Calculated properties

Sb-doped anatase TiO2 (I41/amd) with 3.12% of the Ti sites substituted (9.1×10²⁰ cm⁻³), periodic array of neutral dopants, at the undoped r2SCAN lattice, no spin-orbit coupling / LAK on r2SCAN geometries (remark: the same calculation in HSE06 missed its lab check) / theoretical change in the gap between the host-like VBM and CBM on doping 0.108 eV
bare (111) face of Cu2O, C atom (bonded to 2 H, O and C) of intact adsorbed EtOH, coverage 0.81 per nm² / r2SCAN on r2SCAN+rVV10 geometries (remark: another termination may be more stable; the surface is metastable, as it has a lower form; includes a rearrangement of the slab; less sure, as electrons probably drifted into a level that the hole pulls down) / q_Bader(C) with the core hole (hole charge included) -0.61 e / Bader electrons gained by the adsorbate upon core-hole creation (overestimates the charge transfer) 0.20
Si0.5Ge0.5(100)-(2×1), with one H on each dimer atom, etch step (*Ge)2(*SiH)Ge• + F2(g) → (*Ge)2(*SiH)GeF + F(g) (the dangling bond taking F from F2), 1.22 nm² cell / HSE06-D3(BJ)//r2SCAN+rVV10 (remark: this method missed its lab check on barriers; no saddle was found; one random arrangement of the alloy; other bonds change too; semilocal DFT tends to lower or remove radicals' barriers) / ΔE_overall (maximum of later-state minus earlier-state energy, incl. desorption) 3.37 eV
ZrO2 (polar orthorhombic, No. 29) doped with Nb on 6.25% of cation sites and N on 3.12% of anion sites, stress-free, one quasi-random Zr30Nb2O62N2 cell, uniform polarization reversal through the tetragonal structure / LDA (remark: not checked against measurements) / polarization reversal barrier 36.5 meV per formula unit / energy of the polarization-reversed state with respect to the starting state, for a fixed dopant arrangement -1.6 meV per formula unit / P_sp (half the switching charge along c) 56.1 μC/cm²
otherwise hydrogen-terminated Si(110) surface, band of the Si-H stretch of SiH bonded to three Si (mixed with the As-H stretch of AsH2 bonded to Ge; 2 modes per cell) at the reacting site after the step AsH3(g) → AsH2* + H* (at two bonded surface atoms (bare Ge and bare Ge)), 1.3 nm² cell / rev-vdW-DF2 (remark: not checked against measurements; the product may have lower forms) / absolute IR intensity A per cell (E-field perpendicular to the surface) 17 km/mol
ordered Ga0.25Al0.75P in P-43m, Si substitutional on P, an ordered alloy / HSE06 (remark: not checked against measurements) / full width at half maximum of the emission band at room temperature for electron capture at charge 0 0.35 eV
AlN (wurtzite), B content 4.17% and Y content 4.17% of cation sites, stress-free, one quasi-random Al44B2Y2N48 cell, uniform polarization reversal through the layered hexagonal structure / PBEsol / P_sp (half the switching charge along c) 133.0 μC/cm²
the aqueous cleavage of the Ti-O bond of TiF3-OSi(OH)3 (a cluster model of a silicate of Ti) by H2O2 (keeping its O-O bond), 3 further explicit waters, etchant at 1 mol/L, a path on which the metal first binds the new group / LC-ωPBE-D3(BJ)/SMD//B3LYP-D4 (remark: this method missed its lab check; includes the metal's uptake of water; the metal may hold too few waters; forms with a further bridge, which can be much lower, were left out) / ΔG(TS5, Ti-O breaking) at 25 °C relative to separated reactants -0.4 kJ/mol / relative Gibbs energy of the post-reaction complex (25 °C, separated reactants as zero) -20.9 kJ/mol
NbSi2 in P6_222, O trapped at a vacancy of Si, O next to 1 Si / PBEsol on rescaled r2SCAN geometries (remark: not checked against measurements) / vacancy trapping energy of interstitial oxygen neglecting zero-point energy (positive when trapping is favorable) 1.71 eV / O–vacancy binding energy (relative to interstitial O, positive for attraction, with r2SCAN ZPE correction) 1.72 eV
bare Cu(110) facet, reaction H2 → H* + H* (dissociative adsorption), 1.08 nm² cell / RPBE//r2SCAN+rVV10 (remark: r2SCAN+rVV10 missed its lab check on barriers) / surface reaction barrier from the adsorbed reactant, E_act 0.55 eV / E_TS − E(separated reactants) 0.74 eV / ΔE‡_rev 0.82 eV / E_a,overall (largest energy increase from any state to a later one) 0.74 eV
alpha-quartz SiO2, F–Sn complex (F_{O}–Sn_{Si}), in its lowest form at each charge / DD-r2SCAN (remark: the supercell may bias an open shell's anisotropy; not checked against measurements) / lowest principal value of the force dipole tensor at defect charge q = 0 (positive when it dilates the crystal) 3.2 eV / P_2 (q = 0), elastic dipole tensor eigenvalue with P_1 ≤ P_2 ≤ P_3 (positive for expansion) 8.2 eV / largest principal value of the elastic dipole tensor in charge state 0 (positive for lattice expansion) 10.2 eV
tantalum adatom on zirconium (0001) / RPBE (remark: the same calculation in r2SCAN+rVV10 missed its lab check on barriers; the program warned about an electronic state; the slab's magnetism may be an artefact) / surface migration energy by the hopping mechanism, easiest direction 0.127 eV / exchange-mechanism migration barrier of the adatom at the surface 0.735 eV
atomic hydrogen on the aluminum/rhodium-terminated RhAl(110) surface precovered with fluorine at 13.8 atoms/nm², 1.01 nm² cell / rev-vdW-DF2 (remark: the surface itself rearranges; an adsorbed state may be short-lived; the layer has a lower arrangement that the search missed; may include a further rebuilding of the surface; the layer is metastable) / q_ads (Bader) -0.37 e / adsorbate-induced work function change -0.05 eV / maximum harmonic vibrational wavenumber of the adsorbate 1438 1/cm
bixbyite In2O3 in Ia-3, Ga on In's site next to a vacancy of In, on the In site with 6 O neighbours at a mean 2.19 Å and the In site with 6 O neighbours at a mean 2.19 Å, net spin 0 μB at charge -1 and 1 μB at charge -2, in a metastable form at charge -1 / HISS (remark: a lower electronic state was found; one charge is never the lowest (negative U); such values missed their lab check) / relaxation energy in charge state -1, from the equilibrium geometry of charge state -2 3.69 eV
OH-terminated amorphous InGaZnO4 (6.9 OH nm⁻²), reaction OH* + MeOH → OMe* + H2O (surface group's replacement), 1.16 nm² cell / transition-state theory on HSE06-D3(BJ)//r2SCAN+rVV10 (remark: not checked against measurements; one patch of a glass that a learned potential made; the barrier may be largely the molecule's release from another site; the products lie above the transition state) / log10 k for the surface reaction of the adsorbed reactant (k in s⁻¹, 300 °C) 5.3 / log10 k for the surface reaction of the adsorbed reactant (k in s⁻¹, 400 °C) 6.1
alpha-Al2O3, Ta interstitial, charge -1, spin 1, about C1 symmetry, nucleus: Al with 3 O at 1.78 to 1.90 Å, 2.61 Å from the atom with the most spin / PBEsol on HSE06 geometries (remark: this charge is never the stable one; the ground state is unsure; the isotropic part lacks core polarization) / ²⁷Al isotropic hyperfine coupling constant 58.2 MHz / axial part b of the aluminum-27 hyperfine interaction (A∥ = A_iso + 2b) 5.96 MHz
gas-phase formation of GeH3I and AlHI2 from GeH4 and AlI3 via ligand exchange / ωB97X-D3(BJ) / internuclear separation of the reacting Ge–H bond in the first reactant 1.53 Å / MBO(Ge–H) for the reacting bond in the first reactant 0.96 / net charge on the Ge atom in reactant 1 by Hirshfeld partitioning 0.24 e / d(Al–I) of the reacting bond in the second reactant 2.43 Å / Mayer bond order in reactant 2 of the Al–I bond involved in the reaction 1.29 / Hirshfeld partial charge on the Al atom of the second reactant 0.35 e
single Al adatom at an Zn-substituted B-type step of Al(111), with every second edge atom replaced by Zn / r2SCAN+rVV10 (remark: this method missed its lab check on metal adatoms; the adatom is metastable, as it's lower once it enters or rearranges the surface; the added element's arrangement is assumed) / adatom binding energy at the foot of the step, relative to the free atom (negative if bound) -3.397 eV
gas-phase reaction RhCl3 + PH3 → Rh(PH2)Cl2 + HCl / PBE0-D3(BJ)//ωB97X-D3(BJ) (remark: the same calculation in ωB97M-V missed its lab check on activation energies; a ground state's spin is unsure) / ΔH‡(298 K) relative to separated reactants on the triplet surface -85.0 kJ/mol
wurtzite ZnO(10-10) fluorinated to 11.9 F/nm², C atom (bonded to 3 H and Si; one of 3 alike) of intact adsorbed SiMe3Cl, coverage 0.75 per nm² / HSE06 ΔSCF on r2SCAN+rVV10 geometries (remark: its lab check passed, but had no case like this; the surface is metastable, as it has a lower form; at best metastable, as a reacted form is lower; a bond of the surface opens) / C 1s binding energy (referenced to the vacuum level of the adsorbate-free surface, calibrated to one measured line) 290.84 eV
gas-phase reaction Ti(NH2)I3 + NH3 → Ti(NH2)2I2 + HI / transition-state theory with Eckart tunneling on CCSD(T)//ωB97X-D3(BJ) (remark: the same calculation in ωB97M-V missed its lab check on rates; its basis overbinds saddles with such heavy atoms, so the barrier is probably too low) / log10(k_∞/cm³ molecule⁻¹ s⁻¹) at 100 °C -21.9 / log10(k_∞/cm³ molecule⁻¹ s⁻¹) at 200 °C -20.1 / log10(k_∞/cm³ molecule⁻¹ s⁻¹) at 300 °C -19.0 / log10(k_∞/cm³ molecule⁻¹ s⁻¹) at 400 °C -18.1
a single Ag adatom on W(100) / transition-state theory on r2SCAN+rVV10 (remark: this method missed its lab check on barriers; the slab's magnetism may be an artefact) / surface-diffusion hop rate per path, second-lowest-barrier direction, 25 °C 14000 s⁻¹ / surface-diffusion hop rate per path, second-lowest-barrier direction, 100 °C 570000 s⁻¹ / surface-diffusion hop rate per path, second-lowest-barrier direction, 250 °C 4e+07 s⁻¹ / surface-diffusion hop rate per path, second-lowest-barrier direction, 400 °C 4.2e+08 s⁻¹
m-HfO2, C–Ca complex (C_{O}–Ca_{Hf}), charge 0, spin 1, on the O site with 3 Hf at a mean 2.08 Å, about C1 symmetry, nucleus: Hf with 6 O at 2.02 to 2.28 Å and 1 C at 2.51 Å, 2.51 Å from the atom with the most spin / DD-PBE0 on HSE06 geometries (remark: the isotropic part lacks core polarization) / ¹⁷⁷Hf isotropic hyperfine parameter a_iso 45.5 MHz / ¹⁷⁷Hf anisotropic hyperfine parameter b (A∥ = a + 2b) 4.61 MHz
HF2⁻-induced splitting of the Si–N bond of the water-solvated silicon nitride cluster SiF3-NHSiH3, 4 further explicit waters, etchant at 1 mol/L, associative path / LC-ωPBE-D3(BJ)/SMD//B3LYP-D4 (remark: this method missed its lab check; in ωB97M-V/SMD it lies below a neighboring minimum, so is no barrier from that side) / first transition-state free energy with respect to infinitely separated reactants (silicon–fluorine bond formation and hydrogen transfer, 25 °C) 27.3 kJ/mol / ΔG‡(TS2, H transfer) measured from the separated reactants at 25 °C -4.9 kJ/mol / ΔG(TS3, Si–O formation) vs. separated reactants at 25 °C -10.2 kJ/mol
ZnO (wurtzite), Na content 25% and Al content 25% of cation sites, stress-free, one quasi-random Zn24Na12Al12O48 cell, uniform polarization reversal through the layered hexagonal structure / r2SCAN+rVV10 (remark: not checked against measurements) / polarization reversal barrier 51.2 meV per formula unit / energy of the polarization-reversed state with respect to the starting state, for a fixed dopant arrangement -9.8 meV per formula unit / P_sp (half the switching charge along c) 79.1 μC/cm²
(10-10) surface of AlN with one OH group bound to each outermost aluminum atom and one hydrogen atom to each outermost nitrogen atom, F atom (in F6W; bonded to W; one of 4 alike) of reacted WF6 (turned into F6OW (with O from the slab, on Al)), coverage 1.08 per nm² / HSE06 ΔSCF on r2SCAN+rVV10 geometries (remark: its lab check passed, but had no case like this; the surface is metastable, as it has a lower form; other products may be lower) / F 1s binding energy (referenced to the vacuum level of the adsorbate-free surface, calibrated to one measured line) 690.44 eV
gas-phase reaction In(NH2)2F + NH3 → In(NH2)3 + HF / r2SCAN-D4//ωB97X-D3(BJ) / ΔH_rxn at 298 K 69.3 kJ/mol
Sc-doped tetragonal (P42/nmc) ZrO2 with Sc on 12.5% of cation sites and compensating vacancies on 3.12% of O sites, clamped to the polar phase's (001) plane at 0% biaxial strain, in its own lowest orientation, one quasi-random Zr28Sc4O62 cell / r2SCAN (remark: not checked against measurements) / mean optical dielectric constant 4.94
amorphous In-Zn oxide (In:Zn = 1:5), Zn atom (bonded to 4 O at 1.92 to 1.99 Å), defect-free, quenched sample 3 / r2SCAN with semicore states (remark: such values missed their lab check; a learned potential made the glass) / ⁶⁷Zn C_Q -9.2 MHz
second intermediate in the aqueous oxidation of the Si-H bond of Si(SiH3)2(OH)-H (a cluster model of silicon) by H2O2 with HCl, 3 further explicit waters, etchant at 1 mol/L, its parts already together, multistep oxidation; at this point: adduct / ωB97M-V/SMD//B3LYP-D4 / Si–H(leaving group) Wiberg bond index 0.93 / intrinsic atomic orbital partial charge on the central silicon atom 0.61 e / IAO atomic charge on the departing H atom -0.14 e
hydrogen-terminated diamond(100) (2×1), a single H on every dimer atom, etch step (*C)2CH2 + H(g) → (*C)CH3 + *C• (H• breaking the C-C back bond; once the site has reacted with 1 H2), 1.01 nm² cell / transition-state theory on ωB97M-V//r2SCAN+rVV10 with a CCSD(T) cluster correction (remark: this method missed its lab check on barriers; semilocal DFT tends to lower or remove radicals' barriers) / log10 of the rate per empty site in s⁻¹ for gas-phase reactant at 1 Torr crossing the barrier at 25 °C -23.5 / log10 of the rate per empty site in s⁻¹ for gas-phase reactant at 1 Torr crossing the barrier at 250 °C -11.3 / log10 of the rate per empty site in s⁻¹ for gas-phase reactant at 1 Torr crossing the barrier at 600 °C -4.8
ScAl in Pm-3m, free-standing 0.49 nm thick (111) film, 5 atomic layers, both faces Al-terminated, 300 K, current along [1-21] / RPBE on rescaled r2SCAN geometries (remark: not checked against measurements; partly reconstructed from the ideal cut; functionals differ widely on its moments) / Sharvin conductance per width G_Sh/W at a Fermi-level offset of -0.2 eV 1.80 G₀/nm / Sharvin conductance per width G_Sh/W at a Fermi-level offset of -0.1 eV 3.18 G₀/nm / Sharvin conductance per width G_Sh/W at a Fermi-level offset of +0.1 eV 3.78 G₀/nm / Sharvin conductance per width G_Sh/W at a Fermi-level offset of +0.2 eV 2.22 G₀/nm